At the r²SCAN level, monoclinic Ba4Zn2N2SbAs in No. 6 shows a cell volume per atom of 28 A^3/atom.

In experiments on undoped SiSe2 (phase not stated), the band gap is 2.4 eV. According to DD-r²SCANH, Ir substituting for Si in orthorhombic SiSe2 in Ibam (1 in 12) (remark: doubtful) has a calculated largest energy gap near the Fermi level of 1.955 eV.

According to r²SCAN, a (110)-oriented orthorhombic Zr2ZnIn surface in No. 47 (slab thickness = 5.0 Å) has a work function φ of 4.5 eV.

At the GGA-PBEsol level, a neutral vacant barium site (3-fold site) in rhombohedral Ba2SrAg in No. 160 (supercell of 28 atoms) shows a density of states within about 0.4 eV of the Fermi energy of 1.200 states/eV per atom.

At the GGA-PBEsol level, IrBiSe in P21/c shows a density of states within about 0.4 eV of the Fermi energy of 0.180 states/eV per atom.

According to HSE, a scandium-for-aluminum substitution in tetragonal Pt3Al in No. 127 (1-in-8 replacement) has a density of states within about 0.4 eV of the Fermi energy of 0.471 states/eV per atom.

According to GGA-PBEsol, a neutral Ni vacancy (site 2 of 2) in Ni6InSn in P-6m2 (24-atom cell) has a density of states within about 0.4 eV of the Fermi energy of 1.093 states/eV per atom.

At the MGGAC level, a thin (100)-oriented layer of LaPtAuAl2 (around 9 Å in thickness, indices relative to the ordered structure's axes) shows a density of states within about 0.2 eV of the Fermi energy of 0.583 states/eV per atom.

According to r²SCAN, the (010) surface of Zr3Pt3ZnAl2 in Amm2 (18.3 Å film) has a work function φ of 4.0 eV.

According to r²SCAN, a neutral indium antisite on the niobium site in hexagonal In2TaNbN4 in No. 187 (32-atom host supercell, chemical potentials taken from the elemental phases) has an energy of formation of 4.9 eV.

According to r²SCAN0, a neutral vacant arsenic site in orthorhombic Cs4Au2AsBi in No. 38 (supercell of 32 atoms) (remark: doubtful) has a calculated largest energy gap near the Fermi level of 0.956 eV and a net spin magnetic moment per cell of 1 Bohr magnetons.

At the PET-OMAD-S (machine-learned potential) level, monoclinic La4Ir4ZnPd3 in No. 10 shows a cell volume per atom of 19 A^3/atom.

According to r²SCAN+D3(BJ), a neutral selenium antisite on the sulfur site (next to 3 Ta) in trigonal Hf2TaS2Se4 in No. 156 (supercell of 36 atoms) has a density of states within about 0.4 eV of the Fermi energy of 0.263 states/eV per atom.

According to r²SCAN, orthorhombic Hg3SSeTe in No. 44 has a unit-cell edge length a of 4.425 angstrom, a b-axis lattice constant of 4.426 angstrom, a c-axis lattice parameter of 18.59 angstrom, a density of 7.668 g/cm³, an avg. NN distance r_NN of 2.668 angstrom and an average bond length from Hg to its 4 closest atoms of 2.704 angstrom.

At the GGA-PBEsol level, LaIrAl2 in R3m shows an E_f of -0.7 eV per atom.

At the HISS level, a (001)-oriented orthorhombic PdAg2 surface in No. 62 (slab thickness = 13.6 Å) (remark: doubtful: it includes the strain energy of another functional's geometry) shows a γ_surf of 1.0 J/m².

At the r²SCAN level, a (100)-oriented tetragonal CeAgAs2 surface in No. 129 (slab thickness = 4.0 Å) shows a density of states within about 0.2 eV of the Fermi energy of 2.069 states/eV per atom, a spin polarization ratio near the Fermi energy of 95.10 % and a highest spin magnetic moment among all atomic sites of 0.622 Bohr magnetons.

At the MVS level, a neutral hydrogen interstitial in cubic Yb4As3 (supercell of 28 atoms) shows a density of states within about 0.4 eV of the Fermi energy of 0.535 states/eV per atom.

At the MACE-MPA-0 (machine-learned potential) level, a lithium-for-nickel substitution in orthorhombic NiCuGa4 in No. 69 (1-in-4 replacement) shows a substitutional energy of 0.8 eV.

According to r²SCAN, a (010)-oriented monoclinic Au3GaSn surface in No. 11 (slab thickness = 8.4 Å) has a work function φ of 4.7 eV.

According to HISS, monoclinic Mn2CoBi3S6 in No. 12 (remark: doubtful) has a mixing enthalpy with respect to R-3m MnBiS2 and R-3m CoBiS2 of 12.78 meV atom⁻¹.

According to SevenNet-l3i5 (machine-learned potential), orthorhombic CsI2Br in No. 62 has an E_f of -1.1 eV per atom.

According to HSE, orthorhombic Ta3V2Mo3 in No. 71 (remark: doubtful: it includes the strain energy of another functional's geometry) has an E_f of -0.2 eV per atom.

At the r²SCAN level, monoclinic La3Pd2Sn4 in No. 12 shows a unit-cell edge length a of 11.69 angstrom, a b-axis lattice constant of 4.714 angstrom, a c-axis lattice parameter of 9.043 angstrom, a density of 7.643 g/cm³, an avg. NN distance r_NN of 2.882 angstrom and a conventional unit cell angle β of 105.5 °.

At the r²SCAN level, an yttrium-for-lanthanum substitution (15-fold site) in monoclinic La4Pd2Sn5 in No. 12 (1-in-12 replacement) shows a density of states within about 0.4 eV of the Fermi energy of 0.474 states/eV per atom.

At the rev-vdW-DF2 level, a thin (001)-oriented layer of Ba3Au2Ge4 (~9 Å thick, indexed on the ordered crystal's axes, outermost Ba replaced by Sr) shows a work function φ of 3.8 eV.

According to GGA-PBEsol, tetragonal B2NP in No. 115 has a calculated largest energy gap near the Fermi level of 1.017 eV and a calculated energy gap between occupied and unoccupied states of 1.017 eV.

According to PBEsol+DMFT, rhombohedral MoIr3O8 in No. 148 has a largest paramagnetic-state d-shell local moment at long times of 0.507 Bohr magnetons and a max. d-shell μ_inst of 1.731 Bohr magnetons.

According to GGA-PBEsol, monoclinic MgMnBi2S4Br2 in No. 12 (remark: not the ground state) has an aggregate shear-wave velocity V_S of 2.121 km/s and a θ_D from the mean sound velocity of 247.7 K.

According to GGA-PBEsol, a neutral Ga-on-Sc antisite in MgScGa in P63/mmc (36-atom cell, from the pure elements) has an energy of formation of 1.7 eV.

According to optPBE-vdW, a neutral S vacancy (3-fold site) in Rb2CaZn2S4 in C2/m (36-atom cell, from the pure elements) (remark: doubtful: it includes the strain energy of another functional's geometry) has an energy of formation of 3.3 eV.

At the MACE-MPA-0 (machine-learned potential) level, an arsenic-for-selenium substitution (4-fold site) in monoclinic La2Se3 in No. 11 (1-in-24 replacement) shows a substitutional energy of 2.2 eV.